First-principles data

harmonic transition-state theory on RPBE//rev-vdW-DF2 run on the reaction Al(N(CH3)2)3* → Al(N(CH3)2)2* + N(CH3)2* on Al-terminated RuAl(100) precovered with 16.1 O per nm², 1.61 nm² cell (remark: the surface itself rearranges; counts from the reactant's rearranged layer; the top may be too high, as its layer is in a higher form than the reactant's; may include a further rebuilding of the surface; any barrier to entering the layer is left out; only an estimate, as no saddle converged; may be too fast, as any rise to the separated fragments isn't counted) finished: log10 of the probability of reaction per impinging gas molecule at 300 °C, provided the layer does not block it = -7.3